hybrid DFT (HSE06) gives orthorhombic Al1 Rb1 S2 (Ama2, #40) a ΔHf of -1.43 eV per atom. hybrid DFT (HSE06) gives a neutral Sc vacancy in ScAl2Si (I-4m2) (36-atom cell, from the pure elements) (remark: doubtful: it includes the strain energy of another functional's geometry) a formation energy of 2.17 eV. DFT (r2SCAN) gives the (10-10) facet of trigonal Mo3 Nb4 V2 (P-3m1, #164) (11.6 Å film) a near-Fermi-level density of states (DOS, window half-width ≈ 0.2 eV) of 1.012 states/eV per atom. DFT (r2SCAN) predicts that cubic lead disulfide (PbS2) (Pa-3, #205) has a ΔHf of -0.40 eV per atom. N12-SX gives Cl substituting for Te in a sheet of Sc2PTe2 (12.5% Cl) a near-Fermi-level density of states (DOS, window half-width ≈ 0.4 eV) of 0.299 states/eV per atom. HSE12 gives trigonal Bi1 H1 Sr1 Zn1 (P3m1, #156) a theoretical Eg^dir of 1.333 eV. DFT (r2SCAN) gives SnGe5Se3Te3 (Cm) (remark: doubtful: it includes the strain energy of another functional's geometry) a ΔHf of -0.11 eV per atom. hybrid DFT (HSE06) gives neutral antisite Mg on the Hg sublattice in rhombohedral ordered Mg0.5Hg0.5S (R-3m, #166) (28-atom cell, from the pure elements) (remark: doubtful: it includes the strain energy of another functional's geometry) a formation energy of -0.90 eV. hybrid DFT (HSE06) predicts that tetragonal copper monoxide (CuO) (P42/mmc, #131) has a theoretical bandgap of 0.00 eV. DFT (r2SCAN) predicts that the (10-11) facet of hexagonal triiron aluminide (Fe3Al) (P63/mmc, #194) (9.0 Å film) has a near-Fermi-level density of states (DOS, window half-width ≈ 0.2 eV) of 0.504 states/eV per atom, a spin polarization ratio near the Fermi energy of -36.17 % and a highest spin magnetic moment among all atomic sites of 2.963 μ_B. DFT (PBEsol) gives the (100) facet of orthorhombic Ag1 Cu1 F3 (Pnma, #62) (8.3 Å film) (remark: doubtful) a net spin moment of 0.07 μ_B/atom. hybrid DFT (HSE06) predicts that K2GeI4 (Fmmm) has a crystallographic density Dx of 3.559 g/cc, a mean distance to the closest neighbouring atom of 3.109 Å and an average distance d_avg from K to the 9 nearest atoms of 3.946 Å. hybrid DFT (HSE06) gives an As atom occupying a Te lattice site in monoclinic ordered Mg0.5Hg0.5Te (C2/c, #15) (1 in 16) a theoretical E_gap (HOMO-LUMO) of 0.000 eV. hybrid DFT (HSE06) predicts that a Se atom occupying an O lattice site (next to 4 Mg and 2 Zn) in monoclinic ordered Mg0.5Zn0.5O (P2/m, #10) (1 in 16) has a substitutional energy of 6.05 eV. DFT (LDA) gives a neutral P vacancy (site 2 of 4) in monoclinic As1 B7 P4 Sb2 (Cm, #8) (28-atom cell, from the pure elements) (remark: doubtful: it includes the strain energy of another functional's geometry) a formation energy of 5.83 eV. hybrid DFT (HSE06) gives the (001) surface of Ca3Co4Ga2 (C2/m) (7.7 Å film) an E_vac − EF of 2.93 eV. hybrid DFT (HSE06) gives the (11-20) facet of rhombohedral F6 Ra1 Sn1 (R-3, #148) (11.3 Å film) (remark: doubtful: it includes the strain energy of another functional's geometry) a surface energy per unit area of 0.20 J m⁻². DFT (PBEsol) predicts that a Si atom occupying a Ge lattice site in tetragonal Ga1 Ge1 Na1 S4 (I-4, #82) (1 in 4) has a substitutional energy of -1.02 eV. DFT (r2SCAN) predicts that the (100) facet of orthorhombic Mg2 O3 Sr1 (Immm, #71) (10.0 Å film) has a surface energy per unit area of 1.48 J m⁻². HISS+SOC predicts that the (10-11) surface of Na2Li2PbSb2 (R-3m) (8.4 Å film) has a theoretical bandgap of 0.79 eV. PET-OMAD-S (machine-learned potential) gives an In atom occupying a Ta lattice site (site 1 of 2) in 4Hb-tantalum(IV) selenide (P63/mmc, #194) (1 in 16) (remark: doubtful: it includes the strain energy of another functional's geometry) a substitutional energy of 2.67 eV. DFT (PBEsol) predicts that trigonal Br6 Cd1 In1 Tl1 (P312, #149) has a B0 of 18 GPa. DFT (PBEsol) gives the (010) facet of monoclinic Cd2 Pb1 Se3 (C2/c, #15) (18.5 Å film) a surface energy per unit area of 0.39 J m⁻². HSE03 gives tetragonal B1 C1 In2 Ni2 Rh4 (I4/mmm, #139) (remark: doubtful: the average over energy may be far from the value at the Fermi level itself, and can even change the other way) a near-Fermi-level density of states (DOS, window half-width ≈ 0.4 eV) of 0.305 states/eV per atom.